MgSn4Se3Te2 (space group Cm) / SevenNet-0 (machine-learned potential) / mean atomic volume: 28.8 Å^3/atom
tetragonal TiRuNiGa (space group P4mm) / PET-MAD-S 1.6 (machine-learned potential) / mean atomic volume: 13.4 Å^3/atom
beta-SnF2 (space group P212121), (001) surface, 16.5 Å film / HSE06@PBE (remark: doubtful: the cells may differ in a second way, such as a distortion that only some of them made, so their differences needn't come from the stated change) / ionization potential (IP): 6.32 eV
HfTiO4 (space group Pmn21), (100) surface, 3.9 Å film / TPSS (remark: doubtful: it includes the strain energy of another functional's geometry) / surface energy: 0.46 J m⁻²